Simulation summary

* B2SO6 in Ibam: diffusion Monte Carlo on cohesion (with LDA's fixed nodes, against r2SCAN+rVV10) DMC correction to the cohesive energy -0.14 eV per atom